First-principles data

Task: estimate the LDA result for the point defect Al(Si) (site 10 of 10) in Sn2Si5 in P1 (1 in 20).
Answer: average DOS within approximately ±0.4 eV of the Fermi level 0.128 states/eV per atom

Task: estimate the r2SCAN result for UPd2Ge2 in I4/mmm (remark: not the ground state).
Answer: net magnetization 0.5 μB per atom

Q: What does r2SCAN give for RuNi3Si8 in Fmmm?
A: The a is 7.670 Å, the length of lattice vector b is 7.697 Å and the unit cell dimension c is 10.89 Å.

Q: What does r2SCAN give for the point defect Sn(P) in RbAu2PSe4 in I222 (1 in 4)?
A: The a is 6.601 Å, the length of lattice vector b is 8.059 Å, the unit cell dimension c is 8.917 Å, the mean dopant-site bond length (CN = 4) is 2.550 Å and the lattice volume change on a per-atom basis is -0.142 %.

Task: estimate the TM result for HfSnTe4 in P3m1.
Answer: average DOS within approximately ±0.4 eV of the Fermi level 0.328 states/eV per atom

Task: estimate the PBEsol result for the point defect Mg(Fe) in Cs4Fe2O5 in C2/c (1 in 8) (remark: not the ground state).
Answer: total spin moment per cell 34 μ_B and highest spin moment of any atom 3.542 μ_B

Task: estimate the HSE06 result for the neutral point defect O(i) in Ru3PtNi3Ge4 in P3m1 (33-atom cell, from the pure elements) (remark: doubtful: it includes the strain energy of another functional's geometry).
Answer: formation enthalpy -1.8 eV

Q: What does AM05 give for the point defect Ge(S) in PtS (platinum(II) sulfide) in P4_2/m (1 in 16) (remark: doubtful: it includes the strain energy of another functional's geometry)?
A: The substitutional energy is 1.5 eV.

Task: estimate the r2SCAN-L result for the point defect Ca(K) in K2UF6 (potassium hexafluorouranate(IV)) in P-62m (25% Ca).
Answer: calculated largest energy gap near the Fermi level 4.117 eV and calculated HOMO-LUMO gap 0.000 eV

Q: What does SOGGA give for the neutral point defect V(C) (site 1 of 5) in ZrTi3CrC5 in R3m (40-atom cell, from the pure elements) (remark: doubtful: it includes the strain energy of another functional's geometry)?
A: The formation enthalpy is 0.8 eV.

Q: What does PBEsol give for a neutral Nb-on-Zr antisite in ZrNb2N3 in P-6m2 (48-atom cell)?
A: The average DOS within approximately ±0.4 eV of the Fermi level is 0.301 states/eV per atom.

Q: What does PBEsol give for a (101)-oriented Ru2PtAl3 surface in P4/mmm (11.4 Å film) (remark: doubtful)?
A: The average DOS within approximately ±0.2 eV of the Fermi level is 0.517 states/eV per atom.

Task: estimate the HSE06 result for a (110)-oriented TiRu3P2 surface in Pmc2_1 (9.8 Å film) (remark: doubtful: it includes the strain energy of another functional's geometry).
Answer: surface formation energy 2.5 J m-2

Task: estimate the r2SCAN result for the neutral point defect V(N) in RhCo3N in Pm-3m (40-atom cell).
Answer: average DOS within approximately ±0.4 eV of the Fermi level 0.829 states/eV per atom, spin polarization near EF -79.51 % and highest spin moment of any atom 2.055 μ_B

Task: estimate the r2SCAN result for a (010)-oriented CrCoP surface in Pnma (7.0 Å film).
Answer: net magnetization 1.1 μB per atom

Q: What does HSE06 give for the (110) surface of MgCuP in F-43m (6.1 Å film)?
A: The surface formation energy is 0.8 J m-2.

Task: estimate the HSE12s result for a (110)-oriented VMo surface in Fd-3m (17.2 Å film).
Answer: vacuum work function 4.7 eV

Task: estimate the r2SCAN+D3(BJ) result for Au2N4TeSe in P1.
Answer: bulk elastic modulus 11 GPa

Q: What does PET-OMat-S (machine-learned potential) give for Ta4Cr3 in P6/mmm?
A: The elastic constant C44 is 86.16 GPa, the νH is 0.316, the isotropic aggregate VP is 5.085 km/s, the polycrystalline shear wave velocity is 2.640 km/s and the elastic-constant Debye temperature TD is 352.6 K.

Task: estimate the r2SCAN+rVV10 result for the point defect Ni(Pt) in TaPtCuZn in F-43m (1 in 8).
Answer: substitutional energy 1.0 eV

Task: estimate the optPBE-vdW result for a (11-20)-oriented SnSi3C surface in R3m (7.4 Å film).
Answer: vacuum work function 4.7 eV

Task: estimate the PBEsol result for the neutral point defect V(Mg) in MgLa2YN in P4/mmm (30-atom cell, from the pure elements).
Answer: formation enthalpy 1.9 eV

Q: What does optB88-vdW give for the (100) surface of SnGe2 in Imma (8.4 Å film, hydrogen-capped)?
A: The CBM depth below vacuum is 3.9 eV.

Q: What does HSE12s give for the (110) surface of ZrNiCuAl in F-43m (4.3 Å film)?
A: The CBM depth below vacuum is 3.7 eV.